Simulation summary

We ran r2SCAN+rVV10 on trigonal BaSrAg₂P₂ (barium strontium silver phosphide) (space group P3̄m1, no. 164) and found that its electron effective mass m* is 0.83 m₀.

We ran r2SCAN+rVV10 on La3Sb2Se (space group P-3m1) and found that its enthalpy of formation is -1.78 eV per atom.

When orthorhombic intermetallic Ba₄Pd₃Cu (space group Pmm2, no. 25) is calculated with DFT (r2SCAN), the abs. cross section per particle volume (small sphere in water, 400–700 nm) is 19 μm²/μm³ and the abs. cross section per particle volume (small sphere in water, 700–1350 nm) is 8.1 μm²/μm³.

When Sr2LaNpO6 (space group P21/c) is calculated with hybrid DFT (HSE06), the theoretical lowest direct bandgap is 3.24 eV.

When monoclinic TbBiCl₆ (terbium bismuth chloride) (space group C2, no. 5) is calculated with r2SCAN+rVV10 shifted to the HSE06 gap (remark: 4f levels left out), the direct absorption edge (α = 1 μm⁻¹) is 5.10 eV, the theoretical absorption edge offset above E_g is 0.03 eV, the direct absorption edge (α = 10 μm⁻¹) is 5.14 eV, the α at 589 nm (direct transitions only) is 0.00 per μm and the photovoltaic efficiency limit of a 0.5 μm film from direct optical transitions is 0.0 %.

We ran DFT (r2SCAN) on monoclinic CaFe₂Ge₂ (calcium iron germanide) (space group C2/m, no. 12) and found that its distance between the nearest iron and germanium atoms is 2.44 Å and its distance between the nearest calcium and germanium atoms is 3.07 Å.

We ran DFT (r2SCAN) on orthorhombic intermetallic EuNiIn₂ (space group Cmcm, no. 63) and found that its Bader volume averaged over Eu sites is 20.8 Å³, its Bader volume averaged over Ni sites is 18.0 Å³ and its Bader volume averaged over In sites is 24.8 Å³.

We ran r2SCAN+rVV10 on orthorhombic SnSiP (space group Cmcm, no. 63) and found that its rigidity modulus is 29.0 GPa, its E is 74.7 GPa, its Poisson's coefficient ν is 0.29, its crystal density is 4.33 g/cc, its bulk modulus B is 56.9 GPa and its universal anisotropy index (5G_V/G_R + K_V/K_R − 6) is 2.3.